Task: estimate the DFT (LDA) result for SnGe₃RuP₄ (P1) (remark: doubtful: it includes the strain energy of another functional's geometry).
Answer: energy of mixing from Ge4RuP4 and Sn4RuP4 in the P1 structure 30.37 meV/atom